DFT results

- tetragonal Zr2MnIr4Si3 (space group P-4m2, no. 115): r2SCAN meta-GGA energy of formation -0.9 eV/atom
- orthorhombic Pd3AuSn2 (space group Pmc21, no. 26): r2SCAN meta-GGA absorption of a small sphere in water (400 to 700 nm) 23 μm²/μm³, absorption of a small sphere in water (700 to 1350 nm) 5.1 μm²/μm³